DFT results

r²SCAN run on orthorhombic HfCoAl3 intermetallic [No. 62] finished: DOS at E_F with SOC = 0.56 per eV per atom, binding energy per atom relative to free atoms (SOC included) = 4.70 eV atom⁻¹